cubic Ga6Ca4O13 [I-43m] by DFT-PBEsol -> V/N 15.7 Å³ per atom
monoclinic Sc4PAsBiSb [P2/m] by SOGGA -> V/N 21.7 Å³ per atom